Computed values

According to r²SCAN, ZrNi5As (P4/mmm) (at the lattice parameters of ZrPd5As) has a mean nearest-neighbor separation of 2.628 angstrom and an average distance from the Ni site to its first coordination shell of 2.810 angstrom.